Sn4AuCs5 [No. 82] / PBE / atomic volume: 51 Å³/atom